DFT results

When Cs3KSc2In2O8 (C2/m) is calculated with HSE06, the mean distance from K to its 6 nearest neighbours is 2.957 Å and the mean distance from Cs to its 6 nearest neighbours is 2.947 Å.